{"formula": "pristine m-ZrO₂(1̄11)", "case": "ordered monolayer of the thiol C18H38S (R-SH → RS* + H*, R = octadecyl, H* on a surface anion)", "xc": "BEEF-vdW on rev-vdW-DF2 geometries", "remark": "not checked against measurements; a small difference, which magnifies errors; at one density or more, protons moved, so the layer isn't quite the equation's product", "energy change per molecule added on taking the packing density from 2.25 to 4.51 per nm² (negative if energy is released) [eV]": -1.0}
{"formula": "amorphous SiO₂ surface bearing 4.1 OH groups per nm²", "case": "inhibitor layer of (dimethylamino)trimethylsilane (bound by SiMe3(NMe2) + H* → SiC3H9* + C2H7N), surface cell area 1.45 nm²", "xc": "ωB97M-V//r2SCAN+rVV10", "remark": "r2SCAN+rVV10 missed its lab check on layers' densities and losses; one patch of a glass that a learned potential made; the slab has a lower form", "differential reaction energy per molecule between coverages of 0 and 0.7 nm⁻² [eV]": -1.06, "differential reaction energy per molecule between coverages of 0.7 and 1.4 nm⁻² [eV]": -1.08, "differential reaction energy per molecule between coverages of 1.4 and 2.1 nm⁻² [eV]": -0.86, "differential reaction energy per molecule between coverages of 2.1 and 2.8 nm⁻² [eV]": -0.72, "differential reaction energy per molecule between coverages of 2.8 and 3.4 nm⁻² [eV]": -0.40}
{"formula": "unmodified molybdenum (110)", "case": "ordered monolayer of the amine C10H6F17N (R-NH2 → RNH2*, R = 1H,1H,2H,2H-perfluorodecyl)", "xc": "optB88-vdW on rev-vdW-DF2 geometries", "remark": "not checked against measurements; a small difference, which magnifies errors", "energy change per molecule added on taking the packing density from 2.38 to 2.86 per nm² (negative if energy is released) [eV]": -2.4, "energy change per molecule added on taking the packing density from 2.86 to 3.58 per nm² (negative if energy is released) [eV]": -1.7}
{"formula": "pristine m-HfO₂(1̄11)", "case": "ordered monolayer of the alcohol C10H5F17O (R-OH → RO* + H*, R = 1H,1H,2H,2H-perfluorodecyl, H* on a surface anion)", "xc": "r2SCAN+rVV10 on rev-vdW-DF2 geometries", "remark": "not checked against measurements; a small difference, which magnifies errors; at one density or more, protons moved, so the layer isn't quite the equation's product", "energy change per molecule added on taking the packing density from 2.29 to 3.44 per nm² (negative if energy is released) [eV]": -2.0}